Computed values

LDA run on 1T-S₂Ta (remark: doubtful: it includes the strain energy of another functional's geometry) finished: relative energy vs. the P-6m2 polymorph = 23.15 meV per atom